According to LDA, hexagonal NiCoFe6 (space group P-6m2, no. 187) has a total magnetic moment per atom of 2.1 μ_B/atom.